First-principles data

[r²SCAN+rVV10] BaPt₂Bi₂ (I4/mmm): resistivity times mean free path along worst axis = 33.9 ×10⁻¹⁶ Ω m²